amorphous Al2O3 with 7.2 OH per nm², reaction Mo(CO)6 → Mo(CO)5* + CO at a full inhibitor layer of butylamine (bound by BuNH2 + OH* → C4H10N* + H2O; 3.6 per nm²), 1.11 nm² cell by optB88-vdW//r²SCAN+rVV10 (remark: not checked against measurements; an unconfirmed saddle; one patch of a glass that a learned potential made; the slab has a lower form) -> transition-state energy relative to the separated reactants 0.61 eV, activation barrier relative to the adsorbed state 1.27 eV